Compound & System & Theory & Remark & C_Q(¹¹⁵In) [MHz] \\
\hline
InGaZnO4 (amorphous, low density, 5.53 g/cm³) & In atom (bonded to 5 O at 2.01 to 2.27 Å), defect-free quenched configuration #5 & HSE06 on r²SCAN geometries & such values missed their lab check, which had only other elements; a learned potential made the glass & -267 \\